DFT results

r²SCAN+rVV10 predicts that the band of the bend of OH bonded to two Zr (the higher in wavenumber of 2 such; one mode per cell) at the reacting site before the step O-HfCl3* + H2O → O-HfCl2(OH)* + HCl (earlier: HfCl4 binds at O-H and loses Cl as HCl) on hydroxylated (-111) face of monoclinic-phase ZrO2 with bridge-bonded OH at an areal density of 4.5 nm⁻² (1.3 nm² supercell) (remark: such values missed their lab check in r2SCAN+rVV10) has a harm. freq. of 797 1/cm and a harmonic wavenumber with deuterium substituted for hydrogen of 598 1/cm. rev-vdW-DF2 predicts that the band of the Ru-O stretch of O bonded to C and Ru (2 modes per cell) at the reacting site before the step W(CO)5* → W(CO)4* + CO* (earlier: W(CO)6 dissociates at its bond to CO) on bare Ru(0001) (1.0 nm² cell) (remark: such values missed their lab check in r2SCAN+rVV10) has an intensity-weighted band center in the harmonic approximation of 315 1/cm. rev-vdW-DF2 gives the band of the bend of OH bonded to two Hf (the highest in wavenumber of 3 such; one mode per cell) at the reacting site before the step O-H* + SiMe3(NMe2) → O-SiMe3* + HNMe2 on amorphous HfO2 with 6.7 OH per nm² (1.2 nm² cell) (remark: such values missed their lab check in r2SCAN+rVV10; one small patch, and a learned potential made the glass) a harm. freq. of 929 1/cm. PBEsol at r²SCAN's lattice gives an Al substitutional on Ga paired with the N self-interstitial in GaN (charge +3, C3v symmetry, local vibrational mode: the highest of 6, mainly a stretch of N-N) a harmonic vibrational frequency (72-site supercell, single k-point) of 2072 1/cm. r²SCAN+rVV10 predicts that the band of the Si-O stretch of O bonded to Ru and Si (the lower in wavenumber of 2 such; one mode per cell) at the reacting site after the step O-H* + O-Ru(EtCp)* → (O)2Ru* + EtCpH (earlier: Ru(EtCp)(dmpd) binds at O-H and loses dmpd as Hdmpd; dmpd = 2,4-dimethylpentadienyl) on a-SiO2 terminated by OH at an areal density of 4.1 nm⁻² (1.5 nm² supercell) (remark: such values missed their lab check in r2SCAN+rVV10; one small patch, and a learned potential made the glass; the product may have lower forms) has a harm. freq. of 951 1/cm and a harmonic wavenumber with deuterium substituted for hydrogen of 951 1/cm. rev-vdW-DF2 gives the band of the rock of CH3 bonded to C (mixed with the twist of CH2 bonded to C and Zn; the highest in wavenumber of 5 such; one mode per cell) at the reacting site after the step ZnEt2 → ZnEt* + Et* on Mo(110) (clean) (1.1 nm² supercell) (remark: such values missed their lab check in r2SCAN+rVV10; the product may have lower forms) a harm. freq. of 1197 1/cm. r²SCAN+rVV10 gives a loss peak (mostly the scissor of NH2 bonded to Si) in the infrared difference spectrum (after less before, reacting groups only, field normal to the surface, 20 cm-1 line width) of the step N-H* + HfCl4 → N-HfCl3* + HCl on β-Si3N4(10-10) functionalized with NH2 at 4.5/nm² and NH at 4.5/nm² (1.3 nm² supercell) (remark: such values missed their lab check in r2SCAN+rVV10; the product may have lower forms) a harm. freq. of 1582 1/cm. r2SCAN gives the Sn vacancy paired with a H interstitial defect in alpha-SnO [P4/nmm] (charge -1, C1 but nearly Cs symmetry, local vibrational mode: the 3rd highest of 3, a bend or wag of H across its bond to O) a harm. freq. of 729 1/cm, a harmonic LVM frequency ω after D-for-H substitution at the defect of 555 1/cm and an ω_harm (¹⁶O→¹⁸O, one O at 0.97 Å from defect H) of 726 1/cm. rev-vdW-DF2 predicts that the band of the Hf-N stretch of N bonded to two C and Hf (mixed with the rock of CH3 bonded to N; one mode per cell) at the reacting site after the step Hf(NMe2)4 → Hf(NMe2)3* + NMe2* on Ir(111) (clean) (1.0 nm² supercell) (remark: such values missed their lab check in r2SCAN+rVV10; the product may have lower forms) has a harm. freq. of 508 1/cm. PBEsol predicts that the band of the O-H stretch of hydrogen-bonded OH bonded to Al and In (one mode per cell) at the reacting site before the step O-AlCl2* + H2O → O-AlCl(OH)* + HCl (earlier: AlCl3 monomer binds at O-H and loses Cl as HCl) on a-InGaZnO4 terminated by OH at an areal density of 6.9 nm⁻² (1.2 nm² supercell) (remark: such values missed their lab check in r2SCAN+rVV10; one small patch, and a learned potential made the glass) has a harm. freq. of 2655 1/cm. PBEsol predicts that the band of the Si-Si stretch of SiH bonded to two Cl and Si (mixed with the symmetric Si-Cl stretch of Cl bonded to Si; motion of the slab's own bonds; one mode per cell) at the reacting site after the step SiH2Cl2(g) → SiHCl2* + H* (at an adatom and the nearest rest atom (bare Si and bare Si)) on adsorbate-free Si(111)-2×2 surface with adatoms (1.5 nm² supercell) (remark: the product may have lower forms; less sure, as it couples to atoms that were held) has a harm. freq. of 436 1/cm. PBEsol at r²SCAN's lattice gives B on Si's site next to Mg on Si's site in 4H-SiC [P63mc] (4H polytype, charge -1, C1 symmetry, local vibrational mode: the 2nd highest of 3, in a phonon gap) (remark: its lab check passed, but had no case like this; the ground state's spin is unsure) a harm. freq. of 687 1/cm. PBEsol at r²SCAN's lattice gives a Ge substitutional on Al paired with the N self-interstitial in AlN (charge 0, Cs symmetry, local vibrational mode: the only one, an asymmetric N-N-Ge stretch) a harm. freq. of 1133 1/cm.